Computed values

crystal & space group & theory & remark & average electron effective mass [mₑ] \\
\hline
InGa2B2As5 & I-4m2, no. 119 & GGA-PBEsol & doubtful: the gap is so narrow that the bands may be inverted & 0.07 \\